crystal; space group; functional; mean atoms-in-molecules (AIM) charge on Ba [e]; mean atoms-in-molecules (AIM) charge on Sr [e]; mean atoms-in-molecules (AIM) charge on Al [e]
BaSrAl; I4mm, tetragonal; r²SCAN; 0.84; 1.01; -1.85